Q: What does HSE06 hybrid DFT give for a Si DB (three Si back bonds) with the DB atom replaced by B near the Al₂O₃/Si(001) interface (0.9 Å beneath the top (001) surface of Si in contact with Al₂O₃, interface 1) (remark: one site in one model; not checked against measurements)?
A: The passivation reaction energy (negative if exothermic) exchanging atoms with α-rhombohedral B and Si (Fermi level at mid-gap of Si) is 0.32 eV.